DFT results

ScFe5Ga7 (Imm2, #44), neutral H in an interstitial position (H_i), 26-atom cell / HSE06 hybrid DFT / electronic DOS in a window of about ±0.4 eV centered on the Fermi energy: 0.271 states/eV per atom / degree of spin polarisation around EF: -22.03 % / total spin moment ms of the cell: 25.14 Bohr magnetons / largest single-site spin moment (m_max): 2.963 Bohr magnetons
WMo2ReSe8 (Pm, #6), free-standing 2D crystal, 1 layer / TM / electronic DOS in a window of about ±0.2 eV centered on the Fermi energy: 0.407 states/eV per atom
FeBi2O6 (P42/mnm, #136), Si replacing Bi (SiBi), 1 in 8 / AM05 / electronic DOS in a window of about ±0.4 eV centered on the Fermi energy: 0.294 states/eV per atom / degree of spin polarisation around EF: 11.70 % / total spin moment ms of the cell: 15.33 Bohr magnetons / largest single-site spin moment (m_max): 3.744 Bohr magnetons
Sc6Sb5Se (C2/m), (010) surface, 6.1 Å film / r2SCAN+D3(BJ)-ATM / E_surf: 1.32 J/m²
Ba5ZnIn2(010) surface (Pbam, #55), 14.1 Å film / DFT (PBEsol) / electronic DOS in a window of about ±0.2 eV centered on the Fermi energy: 0.858 states/eV per atom
YPd5Al (P4/mmm), Ag substituting for Pd (12-fold site), 1 in 20 / MACE-MPA-0 (machine-learned potential) / substitution energy E_sub: 0.73 eV
Ba3W2O9 (R-3c, #167), Rh replacing W (RhW), 1 in 4 / optPBE-vdW / calculated widest gap in the density of states around EF: 1.987 eV / calculated electronic gap between occupied and empty levels: 0.717 eV
RbK3Na2As2 (P3m1, #156), neutral H in an interstitial position (H_i), 32-atom cell, from the pure elements / DFT (PBEsol) / E_form: 0.45 eV
Na2BiSbTe4 (P2/m, #10), neutral Te vacancy (VTe) (next to 2 Bi, 3 Na and 1 Sb), 32-atom cell / DD-RSH-CAM / calculated widest gap in the density of states around EF: 1.005 eV / calculated electronic gap between occupied and empty levels: 1.005 eV
WNi3Zn2 (P4/mmm), (101) surface, 10.3 Å film / r2SCAN+SOC / electronic DOS in a window of about ±0.2 eV centered on the Fermi energy: 0.628 states/eV per atom
V5GaAl2, (100) surface slab, about 9 Å thick ({110} on the underlying tetragonal axes), with Zn for the outermost Al / DFT-LDA / electronic DOS in a window of about ±0.2 eV centered on the Fermi energy: 0.887 states/eV per atom
K2H6SnO6 (R-3, #148) / r2SCAN meta-GGA (remark: doubtful) / lattice parameter c: 12.59 Å [observed: c = 12.78 Å (Na2Sn(OH)6 type)]